formula  case  functional  remark  result
(0001) surface of wurtzite CoO bearing 5.7 bridging OH groups per square nanometre, representing cobalt native oxide  reaction Ru(EtCp)2 → C14H17Ru* + H* (by C-H scission; Ru(EtCp)2 = bis(ethylcyclopentadienyl)ruthenium) at a full inhibitor layer of aniline (bound by aniline + OH* → C6H6N* + H2O; 3.6 per nm²), supercell area 1.40 nm², p_gas = 10 Pa  transition-state theory on rev-vdW-DF2//r²SCAN+rVV10  not checked against measurements; an unconfirmed saddle; other bonds change too; the product can fall back, so it assumes a further step that takes 1 s; this method nearly closes the oxide's gap; with estimated vibrations  log10 of net reaction events per site per second at 150 °C, disregarding competing reactions -19.8; log10 of net reaction events per site per second at 250 °C, disregarding competing reactions -18.8; log10 of net reaction events per site per second at 350 °C, disregarding competing reactions -18.0
Si0.5Ge0.5(100)-(2×1), with one Cl on each dimer atom  reaction SiH3Me → SiH2Me* + H* (SiH3Me = methylsilane), 1.22 nm² cell, gas at 10 Pa  transition-state theory on ωB97M-V//r²SCAN+rVV10  r2SCAN+rVV10 missed its lab check on sticking probabilities; one random arrangement of the alloy; the product can fall back, so it assumes a further step that takes 1 s; with estimated vibrations  log10 of net reaction events per site per second at 150 °C, disregarding competing reactions -21.2; log10 of net reaction events per site per second at 250 °C, disregarding competing reactions -17.0; log10 of net reaction events per site per second at 350 °C, disregarding competing reactions -15.3; log10 of net reaction events per site per second at 450 °C, disregarding competing reactions -14.9
β-Si3N4(0001) with Si-H and NH surface densities of 6.0 and 6.0 nm⁻²  reaction RuO4 → RuO4(H)* (in which the surface's Si-H bond parts, with what it took from the surface in brackets), supercell area 1.50 nm², p_gas = 10 Pa  transition-state theory on rev-vdW-DF2//r²SCAN+rVV10  this method missed its lab check on sticking probabilities; an electron probably moves on adsorption; the path was followed in a higher electronic state; with estimated vibrations  log10 of net reaction events per site per second at 150 °C, disregarding competing reactions 1.9; log10 of net reaction events per site per second at 250 °C, disregarding competing reactions 1.8; log10 of net reaction events per site per second at 350 °C, disregarding competing reactions 1.7; log10 of net reaction events per site per second at 450 °C, disregarding competing reactions 1.7
amorphous Ta2O5 with 4.7 OH/nm²  reaction C4H12NSi* + H2O → C4H13NOSi + H* at a full inhibitor layer of bis(dimethylamino)dimethylsilane (bound by SiMe2(NMe2)2 + H* → SiC4H12N* + C2H7N; 3.1 per nm²), supercell area 1.27 nm², p_gas = 10 Pa  transition-state theory on ωB97M-V//r²SCAN+rVV10  r2SCAN+rVV10 missed its lab check on layers' densities and losses; a higher saddle may lie on the way; one patch of a glass that a learned potential made; the loss may only thin the layer; the slab has a lower form; with estimated vibrations  log10 of net reaction events per site per second at 150 °C, disregarding competing reactions -12.6; log10 of net reaction events per site per second at 250 °C, disregarding competing reactions -10.2; log10 of net reaction events per site per second at 350 °C, disregarding competing reactions -8.6; log10 of net reaction events per site per second at 450 °C, disregarding competing reactions -7.4
pristine Ru(0001)  reaction Ru(C6H6)(chd) → Ru(chd)* + C6H6* (Ru(C6H6)(chd) = (benzene)(1,3-cyclohexadiene)ruthenium) at a full inhibitor layer of bis(dimethylamino)dimethylsilane (bound by SiMe2(NMe2)2 → SiC6H17N2* + ½ H2; 1.9 per nm²), supercell area 1.57 nm², p_gas = 10 Pa  transition-state theory on r²SCAN+rVV10  not checked against measurements; a higher saddle may lie on the way; an unconfirmed saddle; the inhibitors move aside, over an unknown barrier; the product can fall back, so it assumes a further step that takes 1 s; with estimated vibrations  log10 of net reaction events per site per second at 150 °C, disregarding competing reactions -4.7; log10 of net reaction events per site per second at 250 °C, disregarding competing reactions -5.1; log10 of net reaction events per site per second at 350 °C, disregarding competing reactions -6.5
methylated amorphous SiO2 with 2.8 × 10¹⁴ Si-CH3/cm² and 1.4 × 10¹⁴ OH/cm² (SiOCH model)  reaction Ru(tmm)(CO)3 → Ru(tmm)(CO)2* + CO (Ru(tmm)(CO)3 = tricarbonyl(trimethylenemethane)ruthenium), supercell area 1.45 nm², p_gas = 10 Pa  transition-state theory on r²SCAN+rVV10  this method missed its lab check on sticking probabilities; one patch of a glass that a learned potential made; the slab may have a lower form; with estimated vibrations  log10 of net reaction events per site per second at 150 °C, disregarding competing reactions -15.6; log10 of net reaction events per site per second at 250 °C, disregarding competing reactions -12.7; log10 of net reaction events per site per second at 350 °C, disregarding competing reactions -10.8; log10 of net reaction events per site per second at 450 °C, disregarding competing reactions -9.3
amorphous Al2O3 with 7.2 OH/nm²  reaction [C2H3O2]* + Ru(tmm)(CO)3 → [C2H3O2]Ru(tmm)(CO)2* + CO (Ru(tmm)(CO)3 = tricarbonyl(trimethylenemethane)ruthenium) at a full inhibitor layer of acetic acid (bound by AcOH + OH* → C2H3O2* + H2O; 5.4 per nm²), less one molecule per cell,, supercell area 1.11 nm², p_gas = 10 Pa  transition-state theory on ωB97M-V//r²SCAN+rVV10  not checked against measurements; an unconfirmed saddle; one patch of a glass that a learned potential made; the reference layer relaxed to a lower form; the slab has a lower form; with estimated vibrations  log10 of net reaction events per site per second at 150 °C, disregarding competing reactions -16.7; log10 of net reaction events per site per second at 250 °C, disregarding competing reactions -13.8; log10 of net reaction events per site per second at 350 °C, disregarding competing reactions -11.8
amorphous HfO2 with 6.7 OH/nm²  reaction [C6H6N]* + HfCl4 → Cl* + [C6H6N]HfCl3 at a full inhibitor layer of aniline (bound by aniline + OH* → C6H6N* + H2O; 4.2 per nm²), supercell area 1.19 nm², p_gas = 10 Pa  transition-state theory on rev-vdW-DF2//r²SCAN+rVV10  not checked against measurements; from a constrained structure, not a true saddle; one patch of a glass that a learned potential made; with estimated vibrations  log10 of net reaction events per site per second at 150 °C, disregarding competing reactions -11.3; log10 of net reaction events per site per second at 250 °C, disregarding competing reactions -9.5; log10 of net reaction events per site per second at 350 °C, disregarding competing reactions -8.3
pristine W(110)  reaction HfCp(NMe2)3 → Hf(C5H5)(NMe2)2* + NMe2* (HfCp(NMe2)3 = (cyclopentadienyl)tris(dimethylamido)hafnium) at a full inhibitor layer of 1-hexyne (bound by BuCCH → C6H9* + ½ H2; 5.4 per nm²), supercell area 1.48 nm², p_gas = 10 Pa  transition-state theory on rev-vdW-DF2//r²SCAN+rVV10  not checked against measurements; from a constrained structure, not a true saddle; the final products' energy is unknown; with estimated vibrations  log10 of net reaction events per site per second at 150 °C, disregarding competing reactions -120.5; log10 of net reaction events per site per second at 250 °C, disregarding competing reactions -98.8; log10 of net reaction events per site per second at 350 °C, disregarding competing reactions -84.1
clean TiN(100)  reaction MoOCl4 → MoOCl3* + Cl* at a full inhibitor layer of acetylacetone (enol) (bound by Hacac → C5H7O2* + ½ H2; 3.4 per nm²), supercell area 1.78 nm², p_gas = 10 Pa  transition-state theory on rev-vdW-DF2//r²SCAN+rVV10  not checked against measurements; a product has no bond to the surface, and might desorb; each molecule is taken to wait as the bound ion; its electronic state is in doubt; the adsorbed precursor is ionized, so this holds only at about one per cell; the product can fall back, so it assumes a further step that takes 1 s; with estimated vibrations  log10 of net reaction events per site per second at 250 °C, disregarding competing reactions -6.9; log10 of net reaction events per site per second at 400 °C, disregarding competing reactions -5.7; log10 of net reaction events per site per second at 550 °C, disregarding competing reactions -5.2
Cu2O(100) with 5.6 bridging OH per nm² (a model of copper's native oxide)  reaction O-H* + Zr(NMe2)4 → O-Zr(NMe2)3* + HNMe2 (Zr(NMe2)4 = tetrakis(dimethylamido)zirconium), 1.43 nm² cell, gas at 10 Pa  transition-state theory on r²SCAN+rVV10  this method missed its lab check on sticking probabilities; a higher saddle may lie on the way; an upper limit; includes a rearrangement of the surface; no saddle was found  log10 of net reaction events per site per second at 150 °C, disregarding competing reactions 4.2; log10 of net reaction events per site per second at 250 °C, disregarding competing reactions 4.1; log10 of net reaction events per site per second at 350 °C, disregarding competing reactions 4.1; log10 of net reaction events per site per second at 450 °C, disregarding competing reactions 4.1
pristine Cu(111)  reaction Ta(NMe2)5 → Ta(NMe2)4* + NMe2* (Ta(NMe2)5 = pentakis(dimethylamido)tantalum), supercell area 0.88 nm², p_gas = 10 Pa  transition-state theory on optB88-vdW//r²SCAN+rVV10  r2SCAN+rVV10 missed its lab check on sticking probabilities; crowded by its periodic images; the product can fall back, so it assumes a further step that takes 1 s; with estimated vibrations  log10 of net reaction events per site per second at 150 °C, disregarding competing reactions -8.6; log10 of net reaction events per site per second at 250 °C, disregarding competing reactions -8.6; log10 of net reaction events per site per second at 350 °C, disregarding competing reactions -9.6; log10 of net reaction events per site per second at 450 °C, disregarding competing reactions -10.3
fully OH-covered 4H-SiC(0001) with one OH on each top Si site  reaction O-H* + MoO2Cl2 → O-MoOCl2(OH)*, supercell area 0.98 nm², p_gas = 10 Pa  transition-state theory on r²SCAN+rVV10  this method missed its lab check on sticking probabilities; a higher saddle may lie on the way; a lower path may exist; an unconfirmed saddle; on the hexagonally stacked one of this polytype's two terraces; the product can fall back, so it assumes a further step that takes 1 s; with estimated vibrations  log10 of net reaction events per site per second at 150 °C, disregarding competing reactions -14.8; log10 of net reaction events per site per second at 250 °C, disregarding competing reactions -13.1; log10 of net reaction events per site per second at 350 °C, disregarding competing reactions -13.4; log10 of net reaction events per site per second at 450 °C, disregarding competing reactions -13.6
bare C54-TiSi2(001)  reaction HfCl4 → HfCl3* + Cl* at a full inhibitor layer of pyridine (bound by pyridine → C5H4N* + H*; 3.8 per nm²), less one molecule per cell,, 1.57 nm² cell, gas at 10 Pa  transition-state theory on optB88-vdW//r²SCAN+rVV10  not checked against measurements; a higher saddle may lie on the way; the product can fall back, so it assumes a further step that takes 1 s; the slab has a lower form; with estimated vibrations  log10 of net reaction events per site per second at 150 °C, disregarding competing reactions -9.3; log10 of net reaction events per site per second at 250 °C, disregarding competing reactions -10.2; log10 of net reaction events per site per second at 350 °C, disregarding competing reactions -10.7
amorphous TiO2 with 4.1 OH/nm²  reaction [C4H9S]* + Hf(NMe2)4 → NMe2* + [C4H9S]Hf(NMe2)3 (Hf(NMe2)4 = tetrakis(dimethylamido)hafnium) at a full inhibitor layer of butanethiol (bound by BuSH + OH* → C4H9S* + H2O; 2.7 per nm²), supercell area 1.46 nm², p_gas = 10 Pa  transition-state theory on r²SCAN+rVV10  not checked against measurements; no saddle was found; one patch of a glass that a learned potential made; the adsorbed product is only the whole precursor, with a bridging ligand; the products lie above the transition state; with estimated vibrations  log10 of net reaction events per site per second at 150 °C, disregarding competing reactions -1.0; log10 of net reaction events per site per second at 250 °C, disregarding competing reactions 2.2; log10 of net reaction events per site per second at 350 °C, disregarding competing reactions 2.4
pristine Mo(110)  reaction Hf(NMe2)4 → C8H23HfN4* + H* (by C-H scission; Hf(NMe2)4 = tetrakis(dimethylamido)hafnium) at a full inhibitor layer of aniline (bound by aniline → C6H6N* + ½ H2; 2.6 per nm²), less one molecule per cell,, supercell area 1.54 nm², p_gas = 10 Pa  transition-state theory on r²SCAN+rVV10  not checked against measurements; assumes that the H is carried off; with estimated vibrations  log10 of net reaction events per site per second at 150 °C, disregarding competing reactions 3.1; log10 of net reaction events per site per second at 250 °C, disregarding competing reactions 1.3; log10 of net reaction events per site per second at 350 °C, disregarding competing reactions 0.2